Calculated properties

## alpha-magnesium sulphate, uniaxial [010] strain of -0.75%
PBE0@PBE results
calculated energy gap: 8.72 eV